Computed values

Formula, Space group, Theory, Remark, Formation energy referenced to the C2/m phases of YClBr₂ and LuClBr₂ [meV/atom]
YLuCl₂Br₄, "C2, #5", HSE06+D3(BJ), doubtful: it includes the strain energy of another functional's geometry, -0.027